Simulation summary

Compound, System, Theory, Remark, ⁹¹Zr quadrupole coupling constant C_Q [MHz]
monoclinic zirconium(IV) oxide, "substitutional carbon impurity at the oxygen site neighboring a substitutional nitrogen impurity at the oxygen site (C_O–N_O), charge 0, spin 1/2, on the O site with 4 Zr at a mean 2.21 Å and the O site with 3 Zr at a mean 2.09 Å, about C1 symmetry, nucleus: Zr with 5 O at 2.05 to 2.20 Å, 1 N at 2.11 Å and 1 C at 2.17 Å, 2.11 Å from the atom with the most spin", DD-PBE0 on HSE06 geometries, "this charge is never the stable one; the sign means little, as η is near 1", -27.3